Simulation summary

We ran DD-r2SCAN on the point defect O_i in α-Al2O3 [R-3c] (spin-polarized, total moment 1 μB at charge state +1 and 0 μB at charge state 0) (remark: such values missed their lab check) and found that its E(q = +1, R_eq of q = 0) − E(q = +1, R_eq of q = +1) is 1.79 eV, its Huang-Rhys parameter for charge state +1, from the relaxed geometry of charge state 0 is 37, its effective phonon energy ħΩ in charge state +1, along the +1/0 configuration coordinate is 42 meV, its E(q = 0, R_eq of q = +1) − E(q = 0, R_eq of q = 0) is 1.90 eV, its Huang-Rhys parameter for charge state 0, from the relaxed geometry of charge state +1 is 31 and its effective phonon energy ħΩ in charge state 0, along the +1/0 configuration coordinate is 56 meV.
When the electron-induced fragmentation of gas-phase CuI into I⁺, a neutral copper atom and 2 outgoing electrons is calculated with r2SCAN-D4//ωB97X-D3(BJ) (remark: not checked against measurements; includes a large, rough spin-orbit shift), the thermochemical reaction threshold ΔE(0 K) is 13.23 eV.
When Nd-substituted rutile TiO2 (16-f.u. supercell, 2 Nd_Ti, 1 oxygen vacancy) (lowest in energy of the configurations sampled, zero-stress P1 structure, undistorted rutile axes a ≤ b, monodomain at 0 K with strain held fixed) is calculated with LDA (remark: the same calculation in r2SCAN+rVV10 missed its lab check; the rutile cell is partly reconstructed; the rutile cell can't hold a distortion that may lower it; the cell is polar, so this may be a frozen ferroelectric's response; undoped rutile TiO2 comes out much too soft), the ⟨ε_s⟩ is 73.2, the static dielectric tensor component ε_aa is 42.8, the static permittivity ε_b is 55.3 and the ε_c(0) is 122.
We ran a mean-field microkinetic model on RPBE//rev-vdW-DF2 (worse than guessing on published processes) on thermal ALD of MoSi2 on Si-terminated tetragonal MoSi2(112) from MoO2Cl2, then Si2Cl6, then H2 (doses: 10 Pa for 2 s then 100 Pa for 10 s then 100 Pa for 10 s, with 5 s purges) (remark: this model missed its lab check; some by-products' volatility is assumed; saturation is unsure, as dense layers rebuild the surface; no growth of MoSi2, with solid SiO2 favoured; that may be false, as this functional puts deposition too far uphill; not yet steady) and found that its net growth per cycle (GPC) of Mo at 100 °C is 0.00 atoms/nm², its net growth per cycle (GPC) of Si at 100 °C is 0.00 atoms/nm², its net growth per cycle (GPC) of Mo at 200 °C is 0.00 atoms/nm², its net growth per cycle (GPC) of Si at 200 °C is 0.00 atoms/nm², its net growth per cycle (GPC) of Mo at 400 °C is 0.00 atoms/nm² and its net growth per cycle (GPC) of Si at 400 °C is -0.010 atoms/nm².
We ran r2SCAN+rVV10 on an isolated Cu adatom on Co(0001) with 25% Si in the top layer (remark: this method missed its lab check on metal adatoms; the added element's arrangement is assumed) and found that its adsorption energy referenced to the isolated gas-phase atom (negative if bound) is -3.009 eV.
We ran DD-RSH-CAM on interstitial C in zinc-blende ZnSe [F-43m] (remark: a lower state may be missing; this method missed its lab check on levels) and found that its zero-phonon line (ZPL) for electron capture at q = +1 is 1.82 eV, its lattice reorganization energy λ (e⁻ capture, initial q = +1) is 0.61 eV, its mean phonon energy ħω for electron capture at q = +1 is 49 meV, its classical nonradiative multiphonon (NMP) barrier for electron capture in charge state +1 is 0.59 eV, its peak emission energy E_em for electron capture at charge +1 (if radiative) is 1.21 eV and its emission FWHM at room temperature for electron capture in charge state +1 is 0.47 eV.
When a free-standing (110) film of 4 cation layers cut from tetragonal (P42/nmc) Hf0.5Zr0.5O2 (indexed on a 3.6 × 3.6 × 5.2 Å cell, Hf and Zr in alternate planes, with 2 H2O taken up on each face per 26 Å² cell) is calculated with one-shot HSE06 on r2SCAN+rVV10 orbitals and geometries (remark: not checked against measurements; sensitive to the arrangement of H; the k-mesh can miss a band edge), the ionization energy averaged over both surfaces is 6.66 eV, the mean electron affinity of the two faces is 0.52 eV and the calculated band gap E_g (counting any surface states) is 6.14 eV.
When SiHCl2 on W(110) is calculated with optB88-vdW//rev-vdW-DF2 (remark: the same calculation in rev-vdW-DF2 missed its lab check; some starts fell apart, so it may be short-lived), the reaction energy to form it from the gases HCl, SiH4 and H2 is -3.77 eV.
When an O atom (bonded to 3 In and 1 Ga at 1.90 to 2.36 Å) in amorphous indium gallium oxide with an atomic In:Ga ratio of 1:1 (non-defective cell, melt-quench realization 1) is calculated with r2SCAN (remark: such values missed their lab check; a learned potential made the glass), the electric quadrupole coupling constant C_Q of the O-17 nucleus is -3.19 MHz and the asymmetry parameter η of the electric field gradient tensor is 0.83.
We ran rev-vdW-DF2 on Ni(CO)2 on Ni(111) and found that its shortest bond between an Ni atom of the adsorbate and an Ni atom of the surface is 2.33 Å, its shortest interfacial C–Ni bond, adsorbate C to surface Ni is 1.91 Å, its max. Ni-C bond length (adsorbate) is 1.98 Å, its max. Ni-O bond length (adsorbate) is 2.07 Å and its d(C–O) in the adsorbate is 1.24 Å.
When thermal ALD of RhSi on Si-terminated MnP-type RhSi(011) (axes b < a < c) from [RhCl(PF3)2]2, then SiH4, then H2 (doses: 10 Pa for 2 s then 100 Pa for 10 s then 100 Pa for 10 s, with 5 s purges) is calculated with a mean-field microkinetic model on rev-vdW-DF2 (worse than guessing on published processes) (remark: this model missed its lab check; growth from the precursor alone may be false; some by-products' volatility is assumed; saturation is unsure, as dense layers rebuild the surface; the precursor may go on decomposing, so the real window may end far lower; the film may be impure; the window has gaps; a dose's limit may be the assumed depth at some temperatures), the minimum temperature of the ALD window, scanned from 50 to 400 °C is 225 °C and the ALD window upper limit (scan range 50–400 °C) is 350 °C.
When anatase-type TiO2 with Sn occupying 1 of the Ti sites in 16 formula units (unstressed P-4m2 structure) is calculated with DD-PBE0 on r2SCAN+rVV10 geometries (remark: not checked against measurements), the calculated band gap E_g is 3.60 eV.
When HfCl4 adsorbed on a full inhibitor layer of bis(dimethylamino)dimethylsilane (bound by SiMe2(NMe2)2 + H* → SiC4H12N* + C2H7N; 2.0 per nm²) on amorphous TiO2 film surface with an areal OH density of 4.1/nm² (1.46 nm² supercell) is calculated with r2SCAN+rVV10 (remark: one patch of a glass that a learned potential made), the shortest distance from the molecule's Cl to the surface's Ti is 2.65 Å, the shortest distance from the molecule's Hf to the surface's O is 2.19 Å, the height of the precursor's Hf relative to the undisturbed layer's topmost non-H atom is -2.7 Å and the net Bader charge on the adsorbed molecule is -0.04 e.
We ran ωB97M-V//ωB97X-D3(BJ) on gas-phase ligand exchange between BCl3 and SiH4 to form BHCl2 and SiH3Cl (remark: not checked against measurements) and found that its ΔH_r(T = 298 K) is -13.2 kJ mol⁻¹, its molar Gibbs energy change on reaction at 100 °C and a pressure of 1 bar is -22.3 kJ mol⁻¹, its molar Gibbs energy change on reaction at 200 °C and a pressure of 1 bar is -24.7 kJ mol⁻¹, its molar Gibbs energy change on reaction at 300 °C and a pressure of 1 bar is -27.0 kJ mol⁻¹ and its molar Gibbs energy change on reaction at 400 °C and a pressure of 1 bar is -29.2 kJ mol⁻¹.
When the reaction Ni(dmap)* + H* → Ni* + Hdmap* on Ni-terminated δ-Ni2Si(100) (axes b < a < c) (Hdmap: 1-dimethylamino-2-propanol, dmap: 1-dimethylamino-2-propoxide) is calculated with harmonic transition-state theory on r2SCAN+rVV10//rev-vdW-DF2 (remark: the same calculation in rev-vdW-DF2 missed its lab check on barriers; the saddle is only one stage's, and another may be higher; DFT didn't follow the whole path), the base-10 logarithm of the per-site forward rate constant in s⁻¹ at 200 °C and unit coverages is -0.8, the base-10 logarithm of the per-site forward rate constant in s⁻¹ at 300 °C and unit coverages is 1.6, the base-10 logarithm of the per-site forward rate constant in s⁻¹ at 400 °C and unit coverages is 3.3 and the base-10 logarithm of the per-site reverse rate constant in s⁻¹ at 300 °C and unit coverages is 5.2.
We ran r2SCAN+rVV10 on an inhibitor layer of butanethiol (bound by BuSH + OH* → C4H9S* + H2O) on W native oxide, modeled as a-WO3 with 4.1 OH/nm² (1.46 nm² supercell) (remark: this method missed its lab check on layers' densities and losses; one patch of a glass that a learned potential made; the full layer is unfavourable at 200 °C and 100 Pa; this layer may not form) and found that its number of molecules per unit area at saturation (until sites run out or further molecules gain over 0.5 eV less than the first) is 4.1 molecules per nm².